{"compound": "non-polar orthorhombic (Pbcn) HfO2 with N on 3.12% of the anion sites and compensating vacancies on 1.56% of the O sites", "system": "clamped to the polar phase's (001) plane at -2% biaxial strain, in its own lowest orientation, Hf32O61N2 cell", "method": "r²SCAN", "remark": "not checked against measurements", "energy difference from the polar Pca2_1 film, E − E_film(Pca2_1) [meV per formula unit]": 17.3}
{"compound": "P21/c phase of ZrO2", "system": "clamped to the polar phase's (011) plane at +3% biaxial strain, in its own lowest orientation", "method": "GGA-PBEsol", "remark": "not checked against measurements", "energy difference from the polar Pca2_1 film, E − E_film(Pca2_1) [meV per formula unit]": -26.7}
{"compound": "Sn-doped antipolar orthorhombic Pbca Hf0.5Zr0.5O2 with 6.25% of the cation sites occupied by Sn", "system": "clamped to the polar phase's (001) plane at +2% biaxial strain, in its own lowest orientation, one quasi-random Hf15Zr15Sn2O64 cell", "method": "r²SCAN", "remark": "not checked against measurements", "energy difference from the polar Pca2_1 film, E − E_film(Pca2_1) [meV per formula unit]": -5.7}
{"compound": "t-phase Hf0.5Zr0.5O2 (P42/nmc) with 6.25% Ca (cation-site basis) and 3.12% compensating O vacancies (O-site basis)", "system": "clamped to the polar phase's (001) plane at 0% biaxial strain, in its own lowest orientation, one quasi-random Hf15Zr15Ca2O62 cell", "method": "r2SCAN+rVV10", "remark": "this method missed its lab check; the tetragonal cell is distorted, and is tetragonal only on average", "energy difference from the polar Pca2_1 film, E − E_film(Pca2_1) [meV per formula unit]": -5.1}
{"compound": "antipolar orthorhombic (Pbca) Hf0.5Zr0.5O2 doped with 3.12 cat.% Be, charge-compensated by oxygen vacancies on 1.56% of the O sites", "system": "clamped to the polar phase's (001) plane at +2% biaxial strain, in its own lowest orientation, one quasi-random Zr16Hf15BeO63 cell", "method": "LDA", "remark": "not checked against measurements", "energy difference from the polar Pca2_1 film, E − E_film(Pca2_1) [meV per formula unit]": -23.5}
{"compound": "antipolar orthorhombic (Pbca) ZrO2 with Sc on 12.5% of the cation sites and compensating vacancies on 3.12% of the O sites", "system": "clamped to the polar phase's (001) plane at -2% biaxial strain, in its own lowest orientation, one quasi-random Zr28Sc4O62 cell", "method": "GGA-PBEsol", "remark": "not checked against measurements; the polar phase is strongly distorted", "energy difference from the polar Pca2_1 film, E − E_film(Pca2_1) [meV per formula unit]": -29.5}
{"compound": "antipolar orthorhombic (Pbca) Hf0.5Zr0.5O2 with Ti on 12.5% of the cation sites", "system": "clamped to the polar phase's (001) plane at +2% biaxial strain, in its own lowest orientation, one quasi-random Hf14Zr14Ti4O64 cell", "method": "GGA-PBEsol", "remark": "not checked against measurements", "energy difference from the polar Pca2_1 film, E − E_film(Pca2_1) [meV per formula unit]": -5.2}
{"compound": "polar orthorhombic (Pca21) HfO2 with Ba on 6.25% of the cation sites and compensating vacancies on 3.12% of the O sites", "system": "clamped to the polar phase's (001) plane at -2% biaxial strain, in its own lowest orientation, one quasi-random Hf30Ba2O62 cell", "method": "r²SCAN", "remark": "not checked against measurements", "energy difference from the polar Pca2_1 film, E − E_film(Pca2_1) [meV per formula unit]": -21.6}
{"compound": "polar orthorhombic HfO2 with Ti substituting for 6.25% of the cations", "system": "clamped to the polar phase's (111) plane at -2% biaxial strain, in its own lowest orientation, one quasi-random Hf30Ti2O64 cell", "method": "GGA-PBEsol", "remark": "not checked against measurements", "energy difference from the polar Pca2_1 film, E − E_film(Pca2_1) [meV per formula unit]": -0.4}
{"compound": "antipolar orthorhombic (Pbca) Hf0.5Zr0.5O2 doped with 12.5 cat.% Y, charge-compensated by oxygen vacancies on 3.12% of the O sites", "system": "clamped to the polar phase's (001) plane at -2% biaxial strain, in its own lowest orientation, one quasi-random Hf14Zr14Y4O62 cell", "method": "GGA-PBEsol", "remark": "not checked against measurements", "energy difference from the polar Pca2_1 film, E − E_film(Pca2_1) [meV per formula unit]": -30.2}
{"compound": "polar orthorhombic HfO2 with Sn substituting for 6.25% of the cations", "system": "clamped to the polar phase's (001) plane at 0% biaxial strain, in its own lowest orientation, one quasi-random Hf30Sn2O64 cell", "method": "HSE06 on r2SCAN+rVV10 geometries", "remark": "not checked against measurements", "energy difference from the polar Pca2_1 film, E − E_film(Pca2_1) [meV per formula unit]": 0.0}
{"compound": "O-deficient, Mg-doped monoclinic HfO2 (P21/c), 6.25% of cation sites holding Mg and 3.12% of O sites empty for charge neutrality", "system": "clamped to the polar phase's (111) plane at +2% biaxial strain, in its own lowest orientation, one quasi-random Hf30Mg2O62 cell", "method": "HSE06 on r2SCAN+rVV10 geometries", "remark": "not checked against measurements", "energy difference from the polar Pca2_1 film, E − E_film(Pca2_1) [meV per formula unit]": 6.4}
{"compound": "polar orthorhombic (Pca21) ZrO2 with Ce on 12.5% of the cation sites", "system": "clamped to the polar phase's (001) plane at -2% biaxial strain, in its own lowest orientation, one quasi-random Zr28Ce4O64 cell", "method": "LDA", "remark": "not checked against measurements", "energy difference from the polar Pca2_1 film, E − E_film(Pca2_1) [meV per formula unit]": -24.5}
{"compound": "HfO2 in the tetragonal P42/nmc phase with 6.25% aluminum and 6.25% tantalum substitution on the cation sublattice", "system": "clamped to the polar phase's (001) plane at 0% biaxial strain, in its own lowest orientation, one quasi-random Hf28Al2Ta2O64 cell", "method": "r²SCAN", "remark": "the same calculation in r2SCAN+rVV10 missed its lab check; the tetragonal cell is distorted, and is tetragonal only on average", "energy difference from the polar Pca2_1 film, E − E_film(Pca2_1) [meV per formula unit]": 25.0}
{"compound": "antipolar orthorhombic (Pbca) HfO2 doped with 6.25 cat.% La, charge-compensated by oxygen vacancies on 1.56% of the O sites", "system": "clamped to the polar phase's (001) plane at -1% biaxial strain, in its own lowest orientation, one quasi-random Hf30La2O63 cell", "method": "LDA", "remark": "not checked against measurements", "energy difference from the polar Pca2_1 film, E − E_film(Pca2_1) [meV per formula unit]": -15.4}
{"compound": "polar orthorhombic (Pca21) ZrO2 with La on 6.25% of the cation sites and compensating vacancies on 1.56% of the O sites", "system": "clamped to the polar phase's (001) plane at +3% biaxial strain, in its own lowest orientation, one quasi-random Zr30La2O63 cell", "method": "r2SCAN+rVV10", "remark": "not checked against measurements", "energy difference from the polar Pca2_1 film, E − E_film(Pca2_1) [meV per formula unit]": -23.8}